Crystal & Symmetry & System & Functional & Remark & Result \\
\hline
non-crystalline ZrO2 & - & reaction Zr-O + H2O → Zr-OH + H-O of one molecule with one Zr-O bond, TS for attack on Zr at one typical site: 2.05 Å bond, Zr with 7 O neighbors, leaving O with 3 Zr neighbors, angles to the bond 98° and 140° & r2SCAN+rVV10 & a learned potential made the glass; other bonds change too; the attacked bond doesn't fully break & imaginary frequency (rest of the glass fixed) 358 cm⁻¹; leaving-group distance d(Zr–O_lg) at the attacked Zr 2.16 Å; Zr(attacked)–O(molecule) distance 2.33 Å; distance between the O of the molecule and the transferred H 1.00 Å; internuclear distance r from the migrating H to the leaving-group O 1.57 Å \\
NH2NH adsorbed on Ru(0001) precovered with 1.3 (EtCp) per nm² & - & 1.59 nm² cell & rev-vdW-DF2 & this method missed its lab check on clean surfaces & ΔE_form (ref. NH3(g) and H2(g)) 0.27 eV \\
isolated neutral Be–Te atom pair & - & head-on impact, CM-frame energies, lowest electronic state obtained & scalar-relativistic Hartree-Fock & not checked against measurements & r_min(E = 1000 eV) 0.3753 Å; r_min(E = 3000 eV) 0.2336 Å \\
beta-Ga2O3 & - & F-H pair (F_O–H_i), q = 0, 3-fold coordinated O site, host O–Ga bond lengths 1.84–1.94 Å & r²SCAN & - & Q_Ga (Bader, single atom at r = 1.5 Å from the defect centre) 1.81 e; Q_Ga (Bader, single atom at r = 2.2 Å from the defect centre) 2.00 e; mean Bader charge on 3 O atoms at 2.6 Å from the defect centre -1.30 e; Q_Ga (Bader, single atom at r = 2.6 Å from the defect centre) 1.89 e; Q_O (Bader, single atom at r = 2.8 Å from the defect centre) -1.30 e; mean Bader charge on 2 O atoms at 2.9 Å from the defect centre -1.29 e \\
pristine TiN(100) & - & reaction [C6H5N]H* + MoCp2H2 → [C6H5N]MoH(C5H5)2* + H2 (MoCp2H2 = bis(cyclopentadienyl)dihydridomolybdenum) at a full inhibitor layer of aniline (bound by aniline → C6H6N* + ½ H2; 4.5 per nm²), less one molecule per cell,, at a gas pressure of 10 Pa, in a 1.78 nm² simulation cell & transition-state theory on optB88-vdW//r2SCAN+rVV10 & not checked against measurements; a higher saddle may lie on the way; a spectator ligand has slipped on or left its metal; an unconfirmed saddle; other bonds change too; with estimated vibrations & lg(k_rev/s⁻¹), T = 250 °C -4.5 \\
Mg2Ir5GeB2 & No. 127 & r2SCAN-relaxed structure & PBEsol + Boltzmann transport with a constant mean free path & not checked against measurements & Δρ_⊥/ρ_0 (orbital, averaged over three axes, Bλ = 100 T·nm) 3.8 %; Δρ_⊥/ρ_0 (orbital, averaged over three axes, Bλ = 1000 T·nm) 89 %; longitudinal Lorentz-force magnetoresistance Δρ/ρ_0 (three-axis mean, B × mean free path = 100 T nm) 2.4 %; longitudinal Lorentz-force magnetoresistance Δρ/ρ_0 (three-axis mean, B × mean free path = 1000 T nm) 44 % \\
O vacancy in amorphous In–Zn–O with a cation ratio In:Zn of 1:5 & - & model 1 (150 atoms/cell) & r²SCAN & a learned potential made the glass; not checked against measurements; corrected for the glass's own relaxation & migration energy for long-range transport measured from the global-minimum site, charge state +2 1.07 eV \\
gaseous GeMe(NH2)2 & - & name: diamido(methyl)germanium & ωB97X-D3(BJ) & - & ZPVE 2.393 eV \\
the gas-phase dissociative electron attachment e⁻ + InMe(iPr) → InMe + iPr⁻ & - & - & ωB97M-V//ωB97X-D3(BJ) & not checked against measurements & thermochemical threshold at 0 K 1.00 eV \\
H-transfer step from adsorbed CH2CH2I to the Rh(111) surface, CH2CH2I* → CH2CHI* + H* & - & - & harmonic transition-state theory on r2SCAN+rVV10//rev-vdW-DF2 & the same calculation in rev-vdW-DF2 missed its lab check on barriers; only an estimate, as no saddle converged; the slab's lower magnetic state isn't used; a reactant or product has no intact minimum & log10 k_b (s⁻¹ per site, unit coverages) at 300 °C 8.0 \\
H_i in a supercell of m-HfO2(010) between TiN(001) electrode slabs & - & host: monoclinic HfO2, distance from electrode surface plane: 4.2 Å at interface 1, defects per unit area: 9.4×10¹³ cm⁻² & r²SCAN & one site in one model; includes another atom's leaving its site; includes a wider rearrangement of the stack; only its sign was checked against measurements & change in electron barrier height, ΔΦ_B,n (positive = higher EWF) 0.28 eV \\
low-density a-InGaZnO4 (ρ = 4.75 g/cm³) & - & O atom (bonded to 1 In and 1 Ga at 1.77 to 1.98 Å), defect-free, melt-quenched sample 4 & r²SCAN & such values missed their lab check; a learned potential made the glass & ¹⁷O quadrupole coupling constant (C_Q) -6.13 MHz; quadrupole asymmetry parameter η 0.60 \\